Calculated properties

[DFT (PBEsol)] BaCoFeAs2 (I-4m2), -1% (001) biaxial strain: (001) out-of-plane strain = 1.090 %
[DFT (PBEsol)] Fe3Co2Ni7 (P-4m2), -1.2% biaxial strain in the (001) plane: (001) out-of-plane strain = 1.422 %
[DFT (PBEsol)] Sr2HfTiO6 (P4/mmm), -2.4% biaxial strain in the (001) plane: (001) out-of-plane strain = 1.275 %
[PBE+D3(BJ)] CdTeMoO6 (P-42_1m), +1.2% (001) biaxial strain: (001) out-of-plane strain = -0.853 %
[DFT (PBEsol)] Ga2AlP3 (I-4m2), -0.75% (001) biaxial strain: (001) out-of-plane strain = 0.704 %
[PBE+D3(BJ)] WSe3 (P4/ncc), -2% (001) biaxial strain: (001) out-of-plane strain = 2.922 %
[DFT (PBE)] β-Sn (I4_1/amd), -1.5% (001) biaxial strain: (001) out-of-plane strain = 1.055 %
[r2SCAN+D3(BJ)] MgSn5O6 (P4mm), -0.75% (001) biaxial strain: (001) out-of-plane strain = 0.686 %